4H-SiC, under biaxial strain of +1.5% in the (10-10) plane | GFN1-xTB (tight binding) | E(ε) − E(0): 7.036 meV/atom | mean in-plane normal stress in the tension-positive convention: 6.553 GPa
Li2MgCdBiSb (Pmm2), +3.6% shear strain between [001] and [100] | r²SCAN+SOC | E(ε) − E(0): 2.864 meV/atom | shear stress component: 1.001 GPa